LAK on r2SCAN geometries gives an O atom (bonded to 1 In, 1 Ga and 2 Zn; 2.56 Å from the defect) at an O vacancy holding one H (charge -1; as H on metal; the missing O was bonded to 2 In and 1 Ga; nearest metals Ga at 2.0 Å, In at 2.4 Å, In at 2.4 Å, Zn at 3.1 Å and Ga at 3.1 Å) in amorphous indium gallium zinc oxide with an atomic ratio of In:Ga:Zn = 2:1:3 (remark: such values missed their lab check; a learned potential made the glass; it may ionize in a larger cell; metals trap two of the electrons, and in HSE06 such forms are almost never as stable as charge +1; includes a lasting rearrangement of the glass) a quadrupole coupling C_Q of ¹⁷O of -3.59 MHz.

optB88-vdW//rev-vdW-DF2 predicts that *CH2NH → *CH2N + *H on NiAl(100) (Al-terminated) (remark: not checked against measurements) has a reaction energy (each species adsorbed separately) of 0.28 eV.

r2SCAN on HSE06 geometries predicts that a Ge–B defect pair (GeSi–BSi) in beta-trisilicon tetranitride (charge 0, spin 1/2, about Cs symmetry, nucleus: Si with 4 N at 1.70 to 1.81 Å, 1.81 Å from the atom with the most spin) (remark: the isotropic part lacks core polarization) has an isotropic ²⁹Si hyperfine coupling a of 24.2 MHz and an axial ²⁹Si hyperfine coupling b (A∥ = a + 2b) of 0.34 MHz.

HSE06 (relaxed in HSE06) predicts that O_i defect in amorphous In-Zn oxide, cation ratio In:Zn = 2:1 (at a site where it rests at charge 0 as a peroxide ion, with O bonded to In at 2.11 Å, In at 2.23 Å, and O bonded to Zn at 1.97 Å, In at 2.20 Å, Fermi level at the conduction band minimum, against ½O2) (remark: a learned potential made the glass; not checked against measurements, and a related check on crystals missed; one site in one model; includes a lasting rearrangement of the glass) has a formation energy (charge -1) of 0.19 eV and a formation energy (charge -2) of -0.85 eV.

r²SCAN gives BAs (boron monoarsenide) [F-43m, No. 216] (in tension along [221], other stresses relaxed) a transverse strain (along [1-10], at 15% tensile strain) of -0.3 %, a transverse strain (along [1-10], at 17.5% tensile strain) of -0.3 % and a transverse strain (along [1-10], at 20% tensile strain) of -0.4 %.

rev-vdW-DF2 predicts that *NiI2 → *NiI + *I on Ni2Al3(10-11) (Al-terminated) (remark: this method missed its lab check) has an activation barrier from the adsorbed reactant of 0.08 eV.

RPBE on r2SCAN geometries predicts that dissolved In in TiSi [Pnma] (rich limits set by the pure elements or spontaneous vacancies, ignoring other compounds) (remark: the same calculation in r2SCAN missed its lab check) has an equilibrium activation energy of diffusion by Si vacancies, from its most stable site (Ti-rich) of 3.85 eV and an equilibrium activation energy of diffusion by Si vacancies, from its most stable site (Si-rich) of 5.33 eV.

r²SCAN predicts that an O atom (bonded to 2 In and 1 Ga; 3.98 Å from the defect) at an O vacancy (charge 0; the missing O was bonded to 2 In and 2 Zn; nearest metals Zn at 1.8 Å, In at 1.9 Å, Zn at 2.1 Å, In at 2.4 Å and Ga at 3.4 Å) in amorphous In-Ga-Zn oxide (In:Ga:Zn = 4:2:3) (remark: not checked against measurements; a learned potential made the glass; with the core hole its sign may differ) has an initial-state O 1s binding-energy shift (relative to its element's mean in the defect-free film) of -0.60 eV and an initial-state O 1s binding-energy shift (relative to the same atom without the defect) of -0.10 eV.

LDA gives polar orthorhombic ZrO2 (space group 29) with cation-site Lu at 6.25% and compensating O vacancies on 1.56% of the O sublattice (clamped to the polar phase's (111) plane at 0% biaxial strain, in its own lowest orientation, one quasi-random Zr30Lu2O63 cell) (remark: not checked against measurements) a shortest edge of the pseudocubic cell of 5.025 Å, a middle edge of the pseudocubic cell of 5.061 Å and a longest edge of the pseudocubic cell of 5.211 Å.

r2SCAN+rVV10 predicts that the etch step *Sn + *OH + HF(g) + HF(g) → *Sn-F + HF(g) + H2O(g) (HF turning OH into H2O, with a second HF as the proton's relay) on hydroxylated rutile SnO2(110), with 4.7 terminal OH and 4.7 bridging OH per nm² (1.29 nm² cell) (remark: sensitive to the slab's thickness) has a length of the new Sn-F bond in the product of 1.99 Å.

r2SCAN+rVV10 gives the reaction O-Si(SiCl3)Cl2* + glycol → O-Si(SiCl3)Cl(OCH2CH2OH)* + HCl (co-reactant's ligand exchange; following O-H* + Si2Cl6 → O-Si(SiCl3)Cl2* + HCl; the grafted Si is bonded to one O of the surface; SiCl3 = trichlorosilyl) on (101)-oriented alpha-cristobalite SiO2 with a silanol number of 4.9 OH/nm2 (all single silanols) (1.63 nm² cell) (remark: not checked against measurements) an adsorption energy before reaction (negative if bound) of -1.11 eV, a reaction energy (from the separated reactants to the separated products) of -0.42 eV, a reaction energy (from the separated reactants to the separated products, at the best site found) of -0.71 eV, a reaction energy (from the separated reactants to the adsorbed products, before desorption) of -0.93 eV and a desorption energy of the gaseous product of 0.51 eV.

CCSD(T)//ωB97X-D3(BJ) gives the gas-phase ion-pair formation e⁻ + Ti(NH2)3(NMe2) → Ti(NH2)3⁻ + NMe2⁺ (rearranged) + e⁻ (remark: not checked against measurements; a ground state's spin is unsure) a thermochemical threshold energy at 0 K of 9.27 eV.

r²SCAN gives an Y–Al defect pair (YTi–AlTi) in anatase titania [I41/amd, No. 141] (charge -2) (remark: such values missed their lab check) an initial-state O 1s binding-energy shift from the perfect crystal (one atom 1.2 Å from the defect's centre) of -0.79 eV, an initial-state O 1s binding-energy shift from the perfect crystal (one atom 1.4 Å from the defect's centre) of -0.72 eV, an initial-state O 1s binding-energy shift from the perfect crystal (mean over 2 atoms 2.6 Å from the defect's centre) of -0.38 eV, an initial-state O 1s binding-energy shift from the perfect crystal (mean over 2 atoms 2.9 Å from the defect's centre) of -0.36 eV, an initial-state O 1s binding-energy shift from the perfect crystal (one atom 3.0 Å from the defect's centre) of -0.58 eV and an initial-state O 1s binding-energy shift from the perfect crystal (one atom 3.1 Å from the defect's centre) of -0.41 eV.

ωB97M-V/SMD//B3LYP-D4 gives the second intermediate in the aqueous oxidation of the Ge-Si bond of GeH2(SiH3)-SiH3 (a cluster model of SiGe) by HO2⁻ (4 further explicit waters, etchant at 1 mol/L, multistep oxidation; at this point: with the bond broken and nothing in its place) an intrinsic atomic orbital charge on the central Ge of -0.46 e and an intrinsic atomic orbital charge on the leaving Si of 1.00 e.

r2SCAN+rVV10//rev-vdW-DF2 gives the reaction Ru(CH2CHCH2)2(cod)* → Ru(cyclo[CCH2CH2CHCHCH2CH2CH])(CH2CHCH2)2* + H* on Ru(0001) precovered with 10.1 H per nm² (1.59 nm² cell, cod: 1,5-cyclooctadiene) (remark: the same calculation in rev-vdW-DF2 missed its lab check on clean surfaces' barriers; the search may have missed a lower arrangement of the layer) an activation barrier from the adsorbed reactant of 1.17 eV and an energy of the transition state less that on the clean surface, both relative to the gas of 0.76 eV.

DD-PBE0 on HSE06 geometries gives a vacancy–Cl defect pair (VO–ClO) in monoclinic zirconium oxide (charge 0, spin 1/2, on the O site with 3 Zr at a mean 2.09 Å and the O site with 3 Zr at a mean 2.09 Å, about C1 symmetry, nucleus: Zr with 6 O at 2.03 to 2.32 Å, 4.01 Å from the atom with the most spin) (remark: hardly checked against measurements for such a metal; much of the isotropic part may be the PAW potential's error; the isotropic part is numerically unsure by about 3 MHz; the orbital term is left out, and may be large; the isotropic part lacks core polarization) an isotropic ⁹¹Zr hyperfine coupling a of 14.7 MHz.